InGaZnO4 (amorphous, low density, 5.24 g/cm³), In atom (neighbours O at 2.05, 2.07, 2.08, 2.10 and 2.30 Å; nearest metal In at 3.39 Å; 5.14 Å from the defect) at an O vacancy (charge +1; the missing O was bonded to 2 In and 1 Ga; nearest metals In at 1.9 Å, In at 2.0 Å, Ga at 2.1 Å, Ga at 2.9 Å and In at 3.5 Å)
functional: LAK on r2SCAN geometries
remark: a learned potential made the glass; this form is never the stable one in HSE06
net s spin on the atom (in its PAW sphere): 0.002 electrons
net p spin on the atom (in its PAW sphere): 0.003 electrons
net d spin on the atom (in its PAW sphere): 0.001 electrons

amorphous oxide of Ga and Zn in the atomic ratio 5:1, Ga atom (neighbours O at 1.83, 1.86, 1.87 and 1.90 Å; nearest metal Ga at 2.97 Å; 4.62 Å from the defect) at an O vacancy holding one H (charge 0; as H on metal; the missing O was bonded to 3 Ga; nearest metals Ga at 1.7 Å, Ga at 1.8 Å, Ga at 2.0 Å, Ga at 3.2 Å and Ga at 3.5 Å)
functional: r²SCAN
remark: a learned potential made the glass; this form is never the stable one in HSE06
net s spin on the atom (in its PAW sphere): 0.007 electrons
net p spin on the atom (in its PAW sphere): 0.005 electrons
net d spin on the atom (in its PAW sphere): 0.001 electrons

amorphous In-Ga-Zn oxide (In:Ga:Zn = 5:1:6), In atom (neighbours O at 2.11, 2.12, 2.13, 2.15 and 2.25 Å; nearest metal Zn at 2.99 Å; 2.02 Å from the defect) at an O vacancy holding one H (charge 0; as H on metal; the missing O was bonded to 2 In and 2 Zn; nearest metals In at 1.8 Å, In at 2.0 Å, In at 2.5 Å, Zn at 2.5 Å and Zn at 2.8 Å)
functional: LAK on r2SCAN geometries
remark: a learned potential made the glass; it may ionize in a larger cell; this form is never the stable one in HSE06
net s spin on the atom (in its PAW sphere): 0.026 electrons
net p spin on the atom (in its PAW sphere): 0.033 electrons
net d spin on the atom (in its PAW sphere): 0.012 electrons

amorphous oxide of In and Ga in the atomic ratio 1:5, Ga atom (neighbours O at 1.84, 1.84, 1.86 and 1.89 Å; nearest metal Ga at 2.92 Å; 4.32 Å from the defect) at an O vacancy (charge +1; the missing O was bonded to 1 In and 2 Ga; nearest metals Ga at 1.8 Å, In at 2.0 Å, Ga at 2.5 Å, Ga at 3.4 Å and Ga at 3.5 Å)
functional: LAK on r2SCAN geometries
remark: a learned potential made the glass
net s spin on the atom (in its PAW sphere): 0.005 electrons
net p spin on the atom (in its PAW sphere): 0.005 electrons
net d spin on the atom (in its PAW sphere): 0.001 electrons

amorphous In-Ga oxide (In:Ga = 3:1), O atom (neighbours Ga at 1.92 Å (which has 5 O), In at 2.11 Å (6 O), In at 2.14 Å (6 O), In at 2.63 Å (6 O); 2.02 Å from the defect) at an O vacancy (charge +1; the missing O was bonded to 3 In and 1 Ga; nearest metals Ga at 1.7 Å, In at 1.9 Å, In at 2.4 Å, In at 3.2 Å and Ga at 3.4 Å)
functional: r²SCAN
remark: a learned potential made the glass; it may ionize in a larger cell; this form is never the stable one in HSE06
net s spin on the atom (in its PAW sphere): 0.005 electrons
net p spin on the atom (in its PAW sphere): 0.037 electrons

amorphous Ga2O3, O atom (neighbours Ga at 1.91 Å (which has 5 O), Ga at 1.93 Å (4 O), Ga at 1.94 Å (3 O); 2.9 Å from the defect) at an O vacancy holding one H (charge 0; as H on metal; the missing O was bonded to 3 Ga; nearest metals Ga at 1.7 Å, Ga at 2.0 Å, Ga at 2.2 Å, Ga at 3.0 Å and Ga at 3.4 Å)
functional: r²SCAN
remark: a learned potential made the glass; this form is never the stable one in HSE06
net s spin on the atom (in its PAW sphere): 0.011 electrons
net p spin on the atom (in its PAW sphere): 0.043 electrons

non-crystalline In–Ga–Zn oxide with [In]:[Ga]:[Zn] = 1:3:2, Ga atom (neighbours O at 1.84, 1.88, 1.90, 2.09 and 2.10 Å; nearest metal Zn at 3.04 Å; 4.66 Å from the defect) at an O vacancy holding one H (charge 0; as H on metal; the missing O was bonded to 1 In and 2 Ga; nearest metals Ga at 1.6 Å, Ga at 1.9 Å, In at 2.5 Å, Zn at 3.3 Å and In at 3.5 Å)
functional: r²SCAN
remark: a learned potential made the glass; it may ionize in a larger cell; this form is never the stable one in HSE06
net s spin on the atom (in its PAW sphere): 0.005 electrons
net p spin on the atom (in its PAW sphere): 0.004 electrons
net d spin on the atom (in its PAW sphere): 0.001 electrons

amorphous oxide of Ga and Zn in the atomic ratio 1:1, Zn atom (neighbours O at 1.88, 1.98, 1.99 and 2.05 Å; nearest metal Zn at 2.83 Å; 4.65 Å from the defect) at an O vacancy (charge +1; the missing O was bonded to 1 Ga and 3 Zn; nearest metals Zn at 1.6 Å, Zn at 1.7 Å, Zn at 2.4 Å, Ga at 3.1 Å and Ga at 3.3 Å)
functional: HSE06 on r2SCAN geometries
remark: a learned potential made the glass; this form is never the stable one in HSE06
net s spin on the atom (in its PAW sphere): 0.002 electrons
net p spin on the atom (in its PAW sphere): 0.002 electrons
net d spin on the atom (in its PAW sphere): 0.001 electrons

amorphous In-Ga oxide (In:Ga = 1:1), O atom (neighbours Ga at 1.87 Å (which has 3 O), Ga at 1.94 Å (5 O), In at 2.27 Å (5 O); 3.38 Å from the defect) at an O vacancy (charge +1; the missing O was bonded to 1 In and 2 Ga; nearest metals Ga at 1.9 Å, Ga at 2.0 Å, In at 2.5 Å, In at 2.9 Å and Ga at 3.2 Å)
functional: LAK on r2SCAN geometries
remark: a learned potential made the glass; it may ionize in a larger cell; this form is never the stable one in HSE06
net s spin on the atom (in its PAW sphere): 0.005 electrons
net p spin on the atom (in its PAW sphere): 0.062 electrons

non-crystalline In–Ga–Zn oxide with [In]:[Ga]:[Zn] = 1:1:2, Zn atom (neighbours O at 1.85, 1.92 and 2.02 Å; H at 1.65 Å; nearest metal Zn at 2.85 Å; 1.65 Å from the defect) at interstitial H (charge 0; as H on metal; nearest metals Zn at 1.6 Å, Zn at 2.1 Å, Zn at 2.8 Å, Zn at 3.2 Å and In at 3.3 Å)
functional: HSE06 on r2SCAN geometries
remark: a learned potential made the glass; the structure isn't a minimum in HSE06; this form is never the stable one in HSE06
net s spin on the atom (in its PAW sphere): 0.001 electrons
net p spin on the atom (in its PAW sphere): 0.024 electrons
net d spin on the atom (in its PAW sphere): 0.097 electrons

non-crystalline In–Ga–Zn oxide with [In]:[Ga]:[Zn] = 1:4:1, O atom (neighbours Ga at 1.85 Å (which has 5 O), Ga at 2.03 Å (4 O), Zn at 2.04 Å (5 O), In at 2.15 Å (6 O); 2.8 Å from the defect) at an O vacancy (charge +1; the missing O was bonded to 2 Ga; nearest metals Ga at 1.9 Å, Ga at 2.4 Å, Zn at 2.7 Å, Ga at 2.9 Å and Zn at 3.0 Å)
functional: LAK on r2SCAN geometries
remark: a learned potential made the glass; this form is never the stable one in HSE06
net s spin on the atom (in its PAW sphere): 0.008 electrons
net p spin on the atom (in its PAW sphere): 0.049 electrons

non-crystalline In–Ga–Zn oxide with [In]:[Ga]:[Zn] = 1:2:1, In atom (neighbours O at 2.06, 2.11, 2.21, 2.22, 2.26 and 2.42 Å; nearest metal Ga at 3.09 Å; 4.48 Å from the defect) at an O vacancy (charge +1; the missing O was bonded to 1 In and 2 Ga; nearest metals Ga at 1.7 Å, In at 1.8 Å, Ga at 2.8 Å, Zn at 3.3 Å and Ga at 3.4 Å)
functional: HSE06 on r2SCAN geometries
remark: a learned potential made the glass; this form is never the stable one in HSE06
net s spin on the atom (in its PAW sphere): 0.001 electrons
net p spin on the atom (in its PAW sphere): 0.000 electrons
net d spin on the atom (in its PAW sphere): 0.000 electrons

non-crystalline In–Ga–Zn oxide with [In]:[Ga]:[Zn] = 2:3:1, O atom (neighbours Ga at 1.84 Å (which has 3 O), Ga at 1.87 Å (5 O), In at 2.10 Å (6 O); 3.12 Å from the defect) at an O vacancy (charge +1; the missing O was bonded to 1 In and 2 Ga; nearest metals Ga at 1.8 Å, Ga at 2.0 Å, In at 2.3 Å, Ga at 3.4 Å and Zn at 3.6 Å)
functional: r²SCAN
remark: a learned potential made the glass; this form is never the stable one in HSE06
net s spin on the atom (in its PAW sphere): 0.005 electrons
net p spin on the atom (in its PAW sphere): 0.039 electrons

non-crystalline In–Ga–Zn oxide with [In]:[Ga]:[Zn] = 5:1:3, Zn atom (neighbours O at 1.89, 2.03 and 2.24 Å; nearest metal Zn at 2.93 Å; 1.79 Å from the defect) with the most spin in its sphere at an O vacancy (charge +1; the missing O was bonded to 3 In and 1 Zn; nearest metals Zn at 1.8 Å, In at 2.2 Å, In at 2.3 Å, In at 2.5 Å and In at 3.6 Å)
functional: HSE06 on r2SCAN geometries
remark: a learned potential made the glass; it may ionize in a larger cell; this form is never the stable one in HSE06
net s spin on the atom (in its PAW sphere): 0.088 electrons
net p spin on the atom (in its PAW sphere): 0.050 electrons
net d spin on the atom (in its PAW sphere): -0.001 electrons

non-crystalline In–Ga–Zn oxide with [In]:[Ga]:[Zn] = 3:1:1, O atom (neighbours In at 2.01 Å (which has 5 O), In at 2.04 Å (3 O), In at 2.11 Å (6 O); 2.74 Å from the defect) at an O vacancy holding one H (charge 0; as H on metal; the missing O was bonded to 4 In; nearest metals In at 2.1 Å, In at 2.1 Å, In at 2.6 Å, In at 2.6 Å and In at 2.9 Å)
functional: HSE06 on r2SCAN geometries
remark: a learned potential made the glass; it may ionize in a larger cell; this form is never the stable one in HSE06
net s spin on the atom (in its PAW sphere): 0.004 electrons
net p spin on the atom (in its PAW sphere): 0.066 electrons

amorphous Ga-Zn oxide (Ga:Zn = 1:5), O atom (neighbours Zn at 1.96 Å (which has 4 O), Zn at 1.98 Å (4 O), Zn at 1.98 Å (4 O), Zn at 2.13 Å (4 O); 2.45 Å from the defect) with the most spin in its sphere at interstitial H (charge 0; as H on metal; nearest metals Zn at 1.7 Å, Zn at 1.7 Å, Ga at 2.9 Å, Zn at 3.0 Å and Zn at 3.1 Å)
functional: HSE06 on r2SCAN geometries
remark: a learned potential made the glass; the structure isn't a minimum in HSE06; this form is never the stable one in HSE06
net s spin on the atom (in its PAW sphere): 0.007 electrons
net p spin on the atom (in its PAW sphere): 0.192 electrons

non-crystalline In–Ga–Zn oxide with [In]:[Ga]:[Zn] = 2:1:3, In atom (neighbours O at 2.06, 2.16, 2.16, 2.20 and 2.21 Å; nearest metal Zn at 2.99 Å; 4.58 Å from the defect) at an O vacancy (charge +1; the missing O was bonded to 2 In and 2 Zn; nearest metals Zn at 2.0 Å, In at 2.0 Å, In at 2.4 Å, Zn at 2.8 Å and In at 3.4 Å)
functional: r²SCAN
remark: a learned potential made the glass; it may ionize in a larger cell; this form is never the stable one in HSE06
net s spin on the atom (in its PAW sphere): 0.003 electrons
net p spin on the atom (in its PAW sphere): 0.000 electrons
net d spin on the atom (in its PAW sphere): 0.000 electrons

non-crystalline In–Ga–Zn oxide with [In]:[Ga]:[Zn] = 1:1:4, Ga atom (neighbours O at 1.84, 1.84 and 1.89 Å; nearest metal Zn at 2.91 Å; 1.83 Å from the defect) with the most spin in its sphere at an O vacancy (charge +1; the missing O was bonded to 2 Ga and 2 Zn; nearest metals Ga at 1.8 Å, Ga at 1.9 Å, Zn at 2.5 Å, Zn at 2.7 Å and Zn at 3.3 Å)
functional: HSE06 on r2SCAN geometries
remark: a learned potential made the glass; it may ionize in a larger cell; this form is never the stable one in HSE06
net s spin on the atom (in its PAW sphere): 0.107 electrons
net p spin on the atom (in its PAW sphere): 0.090 electrons
net d spin on the atom (in its PAW sphere): 0.009 electrons

amorphous oxide of Ga and Zn in the atomic ratio 2:1, Zn atom (neighbours O at 1.90, 1.94, 1.99 and 2.03 Å; nearest metal Ga at 3.04 Å; 2.77 Å from the defect) at interstitial H (charge 0; as H on metal; nearest metals Zn at 1.7 Å, Zn at 2.8 Å, Ga at 3.2 Å, Ga at 3.3 Å and Ga at 3.4 Å)
functional: r²SCAN
remark: a learned potential made the glass; this form is never the stable one in HSE06
net s spin on the atom (in its PAW sphere): -0.003 electrons
net p spin on the atom (in its PAW sphere): -0.003 electrons
net d spin on the atom (in its PAW sphere): 0.003 electrons

amorphous oxide of In and Zn in the atomic ratio 1:1, O atom (neighbours Zn at 2.04 Å (which has 4 O), In at 2.21 Å (5 O), In at 2.26 Å (5 O), In at 2.34 Å (6 O); 3.02 Å from the defect) at an O vacancy (charge +1; the missing O was bonded to 2 In and 3 Zn; nearest metals Zn at 1.9 Å, In at 2.2 Å, Zn at 2.4 Å, Zn at 2.6 Å and In at 2.6 Å)
functional: LAK on r2SCAN geometries
remark: a learned potential made the glass; it may ionize in a larger cell; this form is never the stable one in HSE06
net s spin on the atom (in its PAW sphere): 0.005 electrons
net p spin on the atom (in its PAW sphere): 0.047 electrons

non-crystalline In–Ga–Zn oxide with [In]:[Ga]:[Zn] = 1:3:6, Ga atom (neighbours O at 1.84, 1.84, 1.85 and 1.87 Å; nearest metal Zn at 2.95 Å; 2.94 Å from the defect) at interstitial H (charge 0; as H on metal; nearest metals Zn at 1.8 Å, Zn at 1.8 Å, Ga at 2.9 Å, Ga at 2.9 Å and Zn at 3.2 Å)
functional: r²SCAN
remark: a learned potential made the glass; the structure isn't a minimum in HSE06; this form is never the stable one in HSE06
net s spin on the atom (in its PAW sphere): -0.002 electrons
net p spin on the atom (in its PAW sphere): -0.003 electrons
net d spin on the atom (in its PAW sphere): 0.003 electrons

non-crystalline In–Ga–Zn oxide with [In]:[Ga]:[Zn] = 2:1:1, O atom (neighbours Zn at 1.89 Å (which has 3 O), Zn at 2.01 Å (4 O), In at 2.11 Å (5 O), In at 2.27 Å (6 O); 2.7 Å from the defect) at an O vacancy (charge +1; the missing O was bonded to 2 In and 2 Zn; nearest metals Zn at 2.2 Å, In at 2.2 Å, In at 2.3 Å, Zn at 2.5 Å and Zn at 3.5 Å)
functional: LAK on r2SCAN geometries
remark: a learned potential made the glass; it may ionize in a larger cell; this form is never the stable one in HSE06
net s spin on the atom (in its PAW sphere): 0.006 electrons
net p spin on the atom (in its PAW sphere): 0.037 electrons

amorphous oxide of In and Ga in the atomic ratio 1:2, Ga atom (neighbours O at 1.81, 1.94, 1.94 and 2.07 Å; nearest metal Ga at 2.91 Å; 2.08 Å from the defect) at an O vacancy (charge +1; the missing O was bonded to 3 Ga; nearest metals Ga at 2.0 Å, Ga at 2.1 Å, Ga at 2.4 Å, Ga at 2.8 Å and Ga at 3.3 Å)
functional: LAK on r2SCAN geometries
remark: a learned potential made the glass; this form is never the stable one in HSE06
net s spin on the atom (in its PAW sphere): 0.029 electrons
net p spin on the atom (in its PAW sphere): 0.026 electrons
net d spin on the atom (in its PAW sphere): 0.004 electrons

amorphous oxide of In and Ga in the atomic ratio 2:1, Ga atom (neighbours O at 1.81, 1.82 and 1.84 Å; nearest metal In at 3.20 Å; 1.93 Å from the defect) with the most spin in its sphere at an O vacancy (charge +1; the missing O was bonded to 2 In and 1 Ga; nearest metals Ga at 1.9 Å, In at 2.0 Å, In at 2.7 Å, In at 3.3 Å and In at 3.5 Å)
functional: LAK on r2SCAN geometries
remark: a learned potential made the glass; it may ionize in a larger cell; this form is never the stable one in HSE06
net s spin on the atom (in its PAW sphere): 0.061 electrons
net p spin on the atom (in its PAW sphere): 0.080 electrons
net d spin on the atom (in its PAW sphere): 0.009 electrons

amorphous Ga-Zn oxide (Ga:Zn = 1:2), H atom (neighbours Zn at 1.85 Å (which has 4 O), Zn at 1.86 Å (4 O); nearest O at 2.37 and 2.47 Å) with the most spin in its sphere at interstitial H (charge 0; as H on metal; nearest metals Zn at 1.9 Å, Zn at 1.9 Å, Zn at 2.8 Å, Ga at 2.9 Å and Ga at 3.4 Å)
functional: HSE06 on r2SCAN geometries
remark: a learned potential made the glass; the structure isn't a minimum in HSE06; this form is never the stable one in HSE06
net s spin on the atom (in its PAW sphere): 0.263 electrons

amorphous oxide of In and Zn in the atomic ratio 2:1, In atom (neighbours O at 2.10, 2.11, 2.14, 2.17, 2.21 and 2.34 Å; nearest metal Zn at 3.12 Å; 2.91 Å from the defect) at interstitial H (charge 0; as H on metal; nearest metals Zn at 1.8 Å, Zn at 1.9 Å, Zn at 2.4 Å, In at 2.6 Å and In at 2.9 Å)
functional: HSE06 on r2SCAN geometries
remark: a learned potential made the glass; the structure isn't a minimum in HSE06; this form is never the stable one in HSE06
net s spin on the atom (in its PAW sphere): -0.002 electrons
net p spin on the atom (in its PAW sphere): -0.003 electrons
net d spin on the atom (in its PAW sphere): -0.001 electrons